DFT results

Calculations on amorphous Si82Al18 oxynitride with 73% N with r2SCAN+rVV10 (remark: a learned potential made the glass) yield a mean Born charge (Al) of 2.80 e, a mean Born charge (N) of -2.34 e, a mean Born charge (O) of -1.97 e and a mean Born charge (Si) of 3.22 e.

With r2SCAN+rVV10, we obtain for amorphous In$_{0.6}$Ge$_{0.26}$Sn$_{0.14}$O$_{1.7}$ (remark: a learned potential made the glass; this method failed its lab check; its conductivities tend to be low) a Allen-Feldman thermal conductivity (100 K) of 0.433 W/(m K), a Allen-Feldman thermal conductivity (150 K) of 0.563 W/(m K), a Allen-Feldman thermal conductivity (200 K) of 0.651 W/(m K), a Allen-Feldman thermal conductivity (250 K) of 0.712 W/(m K), a Allen-Feldman thermal conductivity (400 K) of 0.806 W/(m K) and a Allen-Feldman thermal conductivity (500 K) of 0.834 W/(m K).

With r2SCAN+rVV10, we obtain for amorphous As$_{49}$Te$_{51}$ (remark: a learned potential made the glass) a density of 5.361 g/cm³, a Young's modulus of 19.660 GPa, a mean coordination of 2.570, a mean bond length of 2.638 Å and a formation energy of 0.122 eV/atom.

With r2SCAN+rVV10, we obtain for amorphous Sn$_{0.49}$Ga$_{0.4}$In$_{0.11}$O$_{1.745}$ (remark: a learned potential made the glass) a harmonic heat capacity (500 K) of 0.481 J/(g K) and a harmonic heat capacity (600 K) of 0.497 J/(g K).

With r2SCAN meta-GGA, we obtain for amorphous La$_{0.51}$Si$_{0.41}$Mg$_{0.08}$O$_{1.665}$ (remark: a learned potential made the glass) a formation energy of -3.375 eV/atom.

Calculations on amorphous Al51Hf26Si23 oxynitride with 30% N with r2SCAN meta-GGA (remark: a learned potential made the glass) yield a static dielectric constant of 10.907.

With HSE06 hybrid DFT, we obtain for Si on O's site in amorphous InGaZnO4 (mean over sites) (remark: this method missed its lab check; a learned potential made the glass; only 1 of 6 sites gave a value) a vertical level above valence band (charge -1 to 0) of 1.48 eV, a vertical level below conduction band (charge -1 to 0) of 1.23 eV, a vertical level above valence band (charge -1 to -2) of 3.46 eV, a vertical level below conduction band (charge -1 to -2) of -0.76 eV, a vertical level above valence band (charge -2 to -1) of 1.97 eV and a vertical level below conduction band (charge -2 to -1) of 0.74 eV.

With r2SCAN+rVV10, we obtain for amorphous As$_{18}$Ga$_{6}$Ge$_{14}$Se$_{62}$ (remark: a learned potential made the glass) a harmonic heat capacity (500 K) of 0.318 J/(g K) and a harmonic heat capacity (600 K) of 0.320 J/(g K).

With r2SCAN+D3, we obtain for amorphous Ge$_{40}$S$_{8.2}$Si$_{19}$Te$_{32.8}$ (remark: a learned potential made the glass) a formation energy of 0.036 eV/atom.

With r2SCAN+rVV10, we obtain for amorphous As40S35Te25 (remark: a learned potential made the glass) a harmonic heat capacity (500 K) of 0.333 J/(g K) and a harmonic heat capacity (600 K) of 0.335 J/(g K).

With r2SCAN+rVV10, we obtain for amorphous Ti$_{0.74}$Nb$_{0.2}$Si$_{0.06}$O$_{2.1}$ (remark: a learned potential made the glass; this method failed its lab check; its conductivities tend to be low) a Allen-Feldman thermal conductivity (600 K) of 1.29 W/(m K).

With r2SCAN+rVV10, we obtain for amorphous Sn$_{0.56}$Si$_{0.2}$Mg$_{0.19}$Ga$_{0.05}$O$_{1.785}$ (remark: a learned potential made the glass) a mean Born charge (Ga) of 2.98 e, a mean Born charge (Mg) of 2.16 e, a mean Born charge (O) of -1.94 e, a mean Born charge (Si) of 3.35 e and a mean Born charge (Sn) of 3.98 e.

With r2SCAN+rVV10, we obtain for amorphous Al$_{0.78}$Mg$_{0.22}$O$_{1.39}$ (remark: a learned potential made the glass) a harmonic heat capacity (100 K) of 0.239 J/(g K), a harmonic heat capacity (150 K) of 0.418 J/(g K), a harmonic heat capacity (200 K) of 0.576 J/(g K), a harmonic heat capacity (250 K) of 0.704 J/(g K), a harmonic heat capacity (300 K) of 0.806 J/(g K) and a harmonic heat capacity (400 K) of 0.945 J/(g K).

Calculations on amorphous W50B38Nb12 with r2SCAN meta-GGA (remark: a learned potential made the glass) yield a density of 14.1 g/cm³.

With r2SCAN+rVV10, we obtain for amorphous Ta$_{0.65}$Al$_{0.27}$Zr$_{0.08}$O$_{2.19}$ (remark: a learned potential made the glass; this method failed its lab check; its conductivities tend to be low) a Allen-Feldman thermal conductivity (600 K) of 0.807 W/(m K).

Calculations on amorphous Si$_{0.6}$Al$_{0.4}$O$_{1.8}$ with r2SCAN with HSE06's shift (remark: a learned potential made the glass) yield a calculated Tauc gap of 6.400 eV and a refractive index at 633 nm of 1.509.